PBE0-D3(BJ)//ωB97X-D3(BJ) run on gas-phase dissociative electron attachment e⁻ + SiMe2(NEtMe) → SiMe(NEtMe) + CH3⁻ (remark: not checked against measurements) finished: thermodynamic energy threshold E_thr at 0 K = 2.25 eV
DFT-PBEsol run on tetragonal (P42/nmc) HfO2 with In on 6.25% of the cation sites and Ta on 6.25% of the cation sites, stress-free, one quasi-random Hf28In2Ta2O64 cell (remark: the same calculation in r2SCAN+rVV10 missed its lab check; the tetragonal cell is distorted, and is tetragonal only on average) finished: orientationally averaged static dielectric constant, clamped cell = 61.4, minimum principal value of the static relative permittivity tensor at fixed strain = 19.2, ε_2^S (static, ε_1^S ≤ ε_2^S ≤ ε_3^S, principal values) = 66.0, greatest principal value of the static relative permittivity tensor at zero strain change = 99.0
RPBE on r2SCAN geometries run on Rh (space group No. 225), substitutional Cu on the Rh site at the (111) intrinsic stacking fault (remark: not checked against measurements) finished: E_seg at the site nearest the fault plane, negative for binding = -0.121 eV
CCSD(T)//ωB97X-D3(BJ) run on F atom elimination from TiFCl3 upon gas-phase electron capture to leave the TiCl3⁻ anion (remark: not checked against measurements; a large triples correction) finished: thermodynamic energy threshold E_thr at 0 K = 3.63 eV
DFT (LDA) run on polar orthorhombic (Pca21) Hf0.5Zr0.5O2 with Pb on 3.12% of the cation sites and compensating vacancies on 1.56% of the O sites, stress-free, one quasi-random Zr16Hf15PbO63 cell, single domain, axis 1 the long one and 3 along the polarization as counted from fluorite (remark: not checked against measurements) finished: elastic stiffness coefficient c44 (Voigt notation) = 87 GPa, elastic stiffness coefficient c55 (Voigt notation) = 91 GPa, elastic stiffness coefficient c66 (Voigt notation) = 124 GPa
B3LYP-D4/C-PCM with no outer waters run on [Cu(OH)2(H2O)3] dissolved in water, square pyramidal, doublet finished: maximum harmonic vibrational wavenumber = 3841 cm⁻¹
DFT-r2SCAN run on amorphous In-Ga-Zn oxide (In:Ga:Zn = 5:1:6), O atom (bonded to 2 In and 2 Zn; to 2 In and 1 Zn without the defect; 3.62 Å from the defect) at an O vacancy holding one H (charge -1; as H on metal; the missing O was bonded to 1 In, 1 Ga and 2 Zn; nearest metals Zn at 2.0 Å, In at 2.1 Å, Zn at 2.3 Å, Ga at 2.4 Å and Zn at 2.9 Å) (remark: not checked against measurements; a learned potential made the glass; it may ionize in a larger cell; metals trap two of the electrons, and in HSE06 such forms are almost never as stable as charge +1; without the cell's charged background, about 0.2 eV higher per unit of positive charge; with the core hole its sign may differ) finished: initial-state O 1s binding energy relative to the average for oxygen in the defect-free film = 0.02 eV, initial-state O 1s core-level binding energy shift relative to the same atom in the defect-free structure = 0.10 eV
transition-state theory on rev-vdW-DF2//r2SCAN+rVV10 run on methyl-terminated amorphous SiO2 with residual OH (2.8 Si-CH3 and 1.4 OH per nm²), a model of SiOCH, reaction O-H* + Ru(cymene)(chd) → O-Ru(cymene)(chd·H)* (Ru(cymene)(chd) = (1,3-cyclohexadiene)(p-cymene)ruthenium) at a full inhibitor layer of (dimethylamino)trimethylsilane (bound by SiMe3(NMe2) + H* → SiC3H9* + C2H7N; 0.7 per nm²), lateral cell area 1.45 nm², under 10 Pa of gas (remark: not checked against measurements; from a constrained structure, not a true saddle; one patch of a glass that a learned potential made; the product can fall back, so it assumes a further step that takes 1 s; the slab may have a lower form; with estimated vibrations) finished: base-10 logarithm of the per-site net rate in s⁻¹ at 150 °C, assuming no competing reactions = -15.6, base-10 logarithm of the per-site net rate in s⁻¹ at 250 °C, assuming no competing reactions = -14.9, base-10 logarithm of the per-site net rate in s⁻¹ at 350 °C, assuming no competing reactions = -15.1
DFT-HSE06 run on Ge dangling bond back-bonded to three Si atoms near the SiO2/relaxed Si0.75Ge0.25(001) interface, depth in Si0.75Ge0.25 = 0.6 Å, relative to interface 2 (remark: one site in one model; one charge is only metastable; this method failed its lab check on Si and SiC) finished: ε_vert(+1→0) − E_VBM(Si0.75Ge0.25) = 0.56 eV, Franck-Condon shift in the final state of the +1 → 0 charge transition = 0.90 eV, mass-weighted structural difference between the equilibrium geometries in charge states +1 and 0 = 8.0 amu^½ Å
r2SCAN+rVV10//rev-vdW-DF2 run on trigonal V6C5 (remark: not checked against measurements) finished: ΔH_f(298 K), harmonic approximation = -0.702 eV atom⁻¹
r2SCAN-D4/SMD//B3LYP-D4 with no outer waters run on formation of [Pb(NO3)2(H2O)2] and 2 H2O from [Pb(NO3)(H2O)4]⁺ and NO3⁻ in aqueous solution, ligand, in any protonation state: nitrate (remark: the same calculation in ωB97M-V/SMD missed its lab check; the method's mean absolute error on like measurements is 8.8 log units; a structure keeps a stray imaginary mode) finished: lg K for complex formation at 25 °C = 4.7
DFT-r2SCAN run on amorphous In-Ga-Zn oxide (In:Ga:Zn = 4:2:3), In atom (bonded to 5 O; 3.01 Å from the defect) at interstitial H (charge +1; as a hydroxyl; nearest metals Zn at 2.5 Å, Zn at 2.5 Å, In at 2.5 Å, Ga at 2.8 Å and Ga at 2.8 Å) (remark: such values missed their lab check, which had only other elements; a learned potential made the glass) finished: ¹¹⁵In quadrupole coupling C_Q (eQV_zz/h) = 354 MHz, EFG asymmetry parameter η = 0.89
PBEsol ΔSCF on r2SCAN+rVV10 geometries run on gaseous tetrakis(ethylmethylamido)tin (Sn(NEtMe)4), C atom (bonded to 2 H, N and C; one of 4 alike), gas phase, single molecule finished: C 1s XPS binding energy on the vacuum scale with single-line experimental calibration = 290.80 eV, C 1s BE shift from C with 4 bonded H neighbors in CH4 vapor = -0.04 eV
DD-RSH-CAM run on cubic Y2O3 (space group No. 206), Cu_i center (remark: a lower state may be missing; the carriers may be the host's own; this method missed its lab check on levels) finished: ZPL energy for electron capture by the +2 charge state = 3.84 eV, structural relaxation energy after a defect of charge +2 captures an electron = 1.87 eV, emission peak energy for radiative electron capture in charge state +2 = 1.97 eV, emission FWHM at 300 K for electron capture in charge state +2 = 0.84 eV
r2SCAN ΔSCF on r2SCAN+rVV10 geometries run on Ir(111)-(2×2)-O (θ = 1/4, fcc sites), C atom (bonded to 3 H and N; one of 3 alike) of intact adsorbed NMe3, surface coverage 0.98 nm⁻² (remark: not checked against measurements) finished: core-level C 1s binding-energy shift (relative to C bonded to 3 H and N in gaseous NMe3, after adding the adsorbate-free surface's work function) = -0.51 eV, initial-state part of the C 1s shift (relative to C bonded to 3 H and N in gaseous NMe3, after adding the adsorbate-free surface's work function) = 1.68 eV, final-state (screening) part of the C 1s shift (relative to C bonded to 3 H and N in gaseous NMe3, after adding the adsorbate-free surface's work function) = -2.19 eV
ωB97M-V/SMD//B3LYP-D4 with no outer waters run on aqueous reaction of the singlet octahedral complex [Sn(OH)5(H2O)]⁻ to give the singlet trigonal-bipyramidal complex [Sn(OH)5]⁻, reaction balanced with liquid water (remark: not checked against measurements) finished: Gibbs energy change under standard-state conditions at 25 °C = -1.7 kJ/mol
HSE06 ΔSCF on r2SCAN geometries run on amorphous In-Ga-Zn-O (In:Ga:Zn = 2:1:2), metal with a share of the trapped electrons at an O vacancy (charge 0) (remark: not checked against measurements; a learned potential made the glass; some sites may ionize in a larger cell) finished: Ga 2p ⟨ΔE_b⟩ over 11 Ga sites (zero at the mean Ga binding energy of the film without defects) = -0.28 eV, Ga 2p binding energy minus its mean value in the defect-free film (minimum over 11 Ga sites) = -1.00 eV, Ga 2p core-level binding energy shift relative to the Ga average in the defect-free film (maximum over 11 sites where the atom is Ga) = 0.14 eV, 1σ of the Ga 2p CLS (N = 11 sites with Ga as that atom) = 0.31 eV, average Ga 2p binding energy shift of the 8 Ga atoms coordinated by 3 O, with respect to the Ga average in the defect-free film = -0.32 eV, average Ga 2p binding energy shift of the 3 Ga atoms coordinated by 4 O, with respect to the Ga average in the defect-free film = -0.18 eV
r2SCAN-D4//ωB97X-D3(BJ) run on gas-phase dissociative electron attachment e⁻ + SiF3(acac) → SiF3⁻ + acac, acac: acetylacetonato (remark: not checked against measurements) finished: thermodynamic energy threshold E_thr at 0 K = 2.44 eV
r2SCAN+rVV10 run on V_O near the Si4O5N2/Si(001) interface, 0.3 Å into the amorphous Si4O5N2 from interface 1, total charge 0, reaction: Si-Si + HF → Si-F + H-Si (remark: one path at one site in one model; the reactants have a lower arrangement; not checked against measurements) finished: energy of the reaction-path starting point relative to the neutral site and HF at infinite separation = 0.61 eV
scalar-relativistic r2SCAN run on isolated neutral Na–Hg atom pair, pair energy minus the sum of the isolated-atom energies, lowest state found (remark: not checked against measurements) finished: interatomic potential at 2 Å = 2.529 eV, interatomic potential at 2.2 Å = 1.176 eV, interatomic potential at 2.4 Å = 0.477 eV, interatomic potential at 2.6 Å = 0.123 eV, interatomic potential at 2.8 Å = -0.048 eV, interatomic potential at 3 Å = -0.122 eV
PBE0-D3(BJ) run on gas-phase reaction SiMe3(OMe) + NH3 → SiMe3(NH2) + MeOH (remark: not checked against measurements; the barrier from the reactants' complex may be much higher) finished: H_TS − ΣH(separated reactants) at 298 K, one step = 132.0 kJ/mol, single-step activation entropy from isolated reactants at T = 298 K, p = 1 bar = -157 J/(mol K)
a collision-limit estimate on ωB97M(2)//PBE0-D3(BJ) run on gas-phase reaction TaEtF4 → TaF4 + Et (remark: not checked against measurements) finished: log10 k_∞ (s⁻¹), upper bound, 200 °C = -11.5, log10 k_∞ (s⁻¹), upper bound, 300 °C = -6.1, log10 k_∞ (s⁻¹), upper bound, 400 °C = -2.3
PBEsol ΔSCF on r2SCAN+rVV10 geometries run on pristine W(110), surface W atom (bonded to 2 H and 10 W; level with the adsorbate-free surface's top heavy atom) beside the adsorbed product of the step H2 → H* + H* (H2 dissociates at a bond to H), surface coverage 0.88 nm⁻² (remark: its lab check passed, but had no case like this; the product may have lower forms) finished: BE(W 4f7/2) relative to the Fermi edge with single-line experimental calibration = 31.25 eV, XPS chemical shift of W 4f7/2 from the substrate component = -0.14 eV
DFT-r2SCAN run on non-crystalline In-Ga oxide of metal composition In:Ga = 3:1, O atom (bonded to 4 In at 2.14 to 2.21 Å), defect-free, melt-quenched sample 2 (remark: such values missed their lab check; a learned potential made the glass; the sign means little, as η is near 1) finished: ¹⁷O quadrupolar coupling constant C_Q = 2.14 MHz, EFG asymmetry parameter η = 0.97